Simulation summary

Task: estimate the LDA result for SnCl4 in P2/c (remark: doubtful).
Answer: conduction-band effective mass 1.22 m0

Task: estimate the PBE+D3(BJ) result for NbSSe in R3m.
Answer: ΔHf -1.01 eV atom⁻¹